Computed values

gas-phase abstraction TaH3Cp2 + NH2 → TaH2Cp2 + NH3 / ωB97X-D3(BJ) / r(Ta–H) of the reacting bond in the first reactant: 1.77 Å / Mayer bond order of the reacting Ta-H bond in the first reactant: 0.92 / Hirshfeld charge of Ta in the first reactant: 0.25 e